Computed values

At the r2SCAN+SOC level, the (10-10) surface of La3Pt2CuIn3 (P-62m) (6.7 Å film) shows a work function φ of 2.62 eV.
In experiments on undoped BaSi2 (orthorhombic, BaSi2 type, Pnma), the band gap is 1.3 eV (300 K, indirect; one of two listed values). According to evGW0@r2SCAN, a Zn atom occupying a Si lattice site (Zn_{Si}) in cubic barium silicide (site fraction 1/32) has a calculated max. energy gap near EF of 0.333 eV and a calculated electronic gap between occupied and empty levels of 0.333 eV.
According to HISS, the (100) face of ZrMn2B2 (I4/mmm) (film 6.7 angstroms in thickness) has a net magnetization of 1.41 Bohr magnetons per atom.
At the DFT-LDA level, Ni2In5Au3Ag2 (Imm2) shows a density of states within about 0.4 eV of the Fermi energy of 0.400 states/eV per atom.
According to r2SCAN+D3(BJ), a Sb atom occupying a Se lattice site (Sb_{Se}) (site 2 of 2) in zirconium(IV) selenide (P63mc) (site fraction 1/16) has a cell length a of 3.783 Å, a cell parameter along the c axis of 12.60 Å, a ⟨dNN⟩ (dopant site, 3-fold coordination) of 2.946 Å and a relative change in mean atomic volume of 0.389 %.
At the HSE12 level, a sheet of SbTeBr (P3m1) (2 layers) (remark: doubtful) shows an ionization potential of 6.85 eV.
At the r2SCAN+rVV10 level, ZrClBr2 (Cmcm) (remark: doubtful: the cell's symmetry or starting geometry may have kept it from a lower structure) shows a density of states within about 0.4 eV of the Fermi energy of 0.565 states/eV per atom.
According to WC, TaV5C4 (C2/m) (remark: doubtful: it includes the strain energy of another functional's geometry) has an E_form of -0.55 eV/atom.
According to HSE06 hybrid DFT, CsNiC2N2Br (I4/mmm) has a net magnetization of 0.14 Bohr magnetons per atom.
At the MACE-MPA-0 (machine-learned potential) level, a neutral Au vacancy in NbAuAl (P63/mmc) (36-atom cell, from the pure elements) shows an E_form of 2.02 eV.
According to r2SCAN meta-GGA, a Si atom occupying a P lattice site (Si_{P}) (site 2 of 4) in Ga5P4Sb (R3m) (site fraction 1/16) (remark: doubtful: the moment doesn't fit the electron count, so bands are partly filled on this k-mesh) has a total magnetic moment per cell of 0.570 Bohr magnetons and a highest spin moment of any atom of 0.056 Bohr magnetons.
At the HISS level, AgCuZnGeTe4 (I-4) shows a density of states within about 0.4 eV of the Fermi energy of 0.018 states/eV per atom.
According to r2SCAN meta-GGA, Ba2Ir3RhGa10 (Cm) has a calculated band gap of 0.00 eV.
According to Stillinger-Weber (force field), Hg2ZnTe3 (Cc) has a lowest zone-centre optic mode frequency (negative when imaginary) of 42.42 1/cm.
At the DFT (PBEsol) level, Zr2VAl3 (R-3m) shows a density of states within about 0.4 eV of the Fermi energy of 0.901 states/eV per atom.
At the HSE06 hybrid DFT level, the (101) face of Ta5W4Cu (P4/mmm) (film 12.6 angstroms in thickness) shows a calculated band gap of 0.00 eV.
At the r2SCAN+D3(BJ) level, the (100) surface of Ga3N2P (Imm2) (6.8 Å film) shows a specific surface energy of 1.30 J/m2.
At the r2SCAN meta-GGA level, the (101) face of Y4ZnAl (P4/mmm) (film 10.1 angstroms in thickness) shows a specific surface energy of 1.36 J/m2.
At the DFT (PBEsol) level, the (100) face of SrMgPdGe2 (I-4m2) (film 4.3 angstroms in thickness) shows a work function φ of 3.00 eV.
At the r2SCAN+rVV10 level, a neutral vacancy on the In sublattice (V_{In}) (site 4 of 4) in In4GaAl3P8 (Pm) (32-atom supercell, elemental reference states) (remark: doubtful) shows an E_form of 4.35 eV.
At the r2SCAN+SOC level, the (100) face of Pt6Ag5 (C2/m) (film 22.1 angstroms in thickness) (remark: doubtful: it includes the strain energy of another functional's geometry) shows a specific surface energy of 1.78 J/m2.
At the HSE06 hybrid DFT level, the (010) face of AuGaS2 (Cc) (film 8.4 angstroms in thickness) shows a calculated band gap of 2.76 eV.
According to r2SCAN meta-GGA, a Pb atom occupying a Na lattice site (Pb_{Na}) (site 1 of 2) in Na4TlI5 (Immm) (site fraction 1/12) has a total magnetic moment per cell of 1 Bohr magnetons and a highest spin moment of any atom of 0.434 Bohr magnetons.
At the r2SCAN meta-GGA level, Fe2Co3Ni3B4 (Amm2) shows a density of states within about 0.4 eV of the Fermi energy of 0.621 states/eV per atom, a spin polarization near the Fermi level of -52.42 % and a highest spin moment of any atom of 2.582 Bohr magnetons.